{"compound": "Pr2Ir3Ge5", "space_group": "Ibam, No. 72", "method": "DFT (r2SCAN)", "mean interband ε2 from 800 to 2500 nm": 28}